Calculated properties

When a neutral W vacancy (site 2 of 2) in TiNb2WC2 (Pm) (24-atom cell) is calculated with DFT-PBEsol, the N(E) within ~0.4 eV of E_F is 0.651 states/eV per atom.